DFT results

Compound	Symmetry	System	Method	Remark	Result	measured
Ni (nickel)	#166	-	DFT-PBEsol	-	lattice constant a 2.447 Å; c-axis lattice parameter 18.06 Å; volumetric mass density 9.368 g cm⁻³; average nearest-neighbor distance 2.447 Å; shortest interatomic contact 2.447 Å	Ni (fcc, Fm-3m): density = 8.9 g/cm³ (298 K)
(100) K3OBr surface	#127	10.9-Å-thick slab	mBEEF	doubtful: it includes the strain energy of another functional's geometry	surface energy 0.29 J/m²	-
ScMnO3	#14	N(O) defect (site 1 of 3), site fraction 1/24	DFT-HSE06	not the ground state	theoretical widest DOS gap near the Fermi level EF 2.018 eV; theoretical ε(lowest unoccupied) − ε(highest occupied) 2.018 eV; net spin magnetisation per cell 31 μ_B; largest on-site spin moment 3.503 μ_B	-
Sr2ScO3F	#129	neutral V(Sr) defect (5-fold site), relative to the pure elements, supercell of 28 atoms	SevenNet-l3i5 (machine-learned potential)	-	defect formation enthalpy ΔHf 7.77 eV	-
Al7P5As2	Cm	neutral Al vacancy (site 1 of 7), 42-atom cell	DFT-r2SCAN	-	net spin magnetisation per cell 3 μ_B; largest on-site spin moment 0.367 μ_B	-
(100) AcHO2 surface	#4	17.0-Å-thick slab	MS2	-	E_vac − E_CBM 1.19 eV	-
Ba3Y4O9	#146	Au(Y) defect (site 2 of 4), site fraction 1/8	r²SCAN+D3(BJ)-ATM	doubtful: the cell's symmetry or starting geometry may have kept it from a lower structure	net spin magnetisation per cell 2 μ_B; largest on-site spin moment 0.736 μ_B	-
ordered Mg0.125Cd0.875Se0.5Te0.5	#156	neutral Se(Te) defect (site 1 of 4), relative to the pure elements, supercell of 48 atoms	DFT-r2SCAN	-	defect formation enthalpy ΔHf -0.43 eV	-
CsAlSe2	#40	Cd(Al) defect, site fraction 1/8	DFT (LDA)	-	net spin magnetisation per cell 0.904 μ_B; largest on-site spin moment 0.143 μ_B	-
ordered Zn0.5Cd0.5WSe4	#3	-	DFT-PBEsol	-	volume 21.8 Å³/atom	-
CoGaSn	#216	Si(Ga) defect, site fraction 1/8	DFT (LDA)	-	substitution energy -0.01 eV	-
NiPSe3 (nickel phosphorus triselenide)	#12	two-dimensional crystal, 1L nanosheet	DFT-r2SCAN	not the ground state	net magnetic moment μ 0.40 μB per atom	-